{"compound": "freestanding HfO2 membrane with (101) faces and 5 cation layers, derived from the tetragonal P42/nmc polymorph", "system": "H2O adsorbed on both surfaces at 1 per 45 Å² each, indexed to lattice parameters 3.6, 3.6 and 5.2 Å", "method": "r2SCAN+rVV10", "remark": "not checked against measurements", "surface stress component parallel to the 7.13 Å lattice vector (positive = tensile) [N/m]": 2.06, "surface stress ⊥ 7.13 Å cell edge (+ tensile, − compressive) [N/m]": 3.64, "absolute shear surface stress along the 7.13 Å lattice vector [N/m]": 0.04}